Computed values

SiH3* dissociation to SiH2* + H* at the (321) surface of molybdenum
functional: harmonic transition-state theory on optB88-vdW//rev-vdW-DF2
remark: the same calculation in rev-vdW-DF2 missed its lab check on barriers
200 °C forward rate constant, log10(k/s⁻¹): 12.6
300 °C forward rate constant, log10(k/s⁻¹): 12.7
400 °C forward rate constant, log10(k/s⁻¹): 12.8
log10 of the reverse rate constant in s⁻¹ at 300 °C, per site at unit coverages: 8.2

reaction Ru(dmbd)* + O* → Ru* + CH3C(CH2)C(CH3)CH2O* on Ru(10-15), dmbd: 2,3-dimethylbutadiene
functional: harmonic transition-state theory on RPBE//rev-vdW-DF2
remark: the saddle is only one stage's, and another may be higher; DFT didn't follow the whole path
log10 k_fwd (s⁻¹ per site, unit coverages) at 200 °C: -12.3
log10 k_fwd (s⁻¹ per site, unit coverages) at 300 °C: -7.8
log10 k_fwd (s⁻¹ per site, unit coverages) at 400 °C: -4.7
log10 of the reverse rate constant in s⁻¹ at 300 °C, per site at unit coverages: 0.9

the reaction Ir(chd)* + O* → Ir(cyclo[CH2CHCHCHCHCH])* + OH* on Ir(211), chd: 1,3-cyclohexadiene
functional: harmonic transition-state theory on RPBE//rev-vdW-DF2
log10 k_fwd (s⁻¹ per site, unit coverages) at 200 °C: 1.2
log10 k_fwd (s⁻¹ per site, unit coverages) at 300 °C: 3.4
log10 k_fwd (s⁻¹ per site, unit coverages) at 400 °C: 4.9
log10 of the reverse rate constant in s⁻¹ at 300 °C, per site at unit coverages: 1.5

the reaction (Cp)* → cyclo[CCHCHCHCH]* + H* on Rh(111)
functional: harmonic transition-state theory on optB88-vdW//rev-vdW-DF2
remark: the same calculation in rev-vdW-DF2 missed its lab check on barriers
200 °C forward rate constant, log10(k/s⁻¹): 2.3
300 °C forward rate constant, log10(k/s⁻¹): 4.2
400 °C forward rate constant, log10(k/s⁻¹): 5.6
log10 of the reverse rate constant in s⁻¹ at 300 °C, per site at unit coverages: 9.4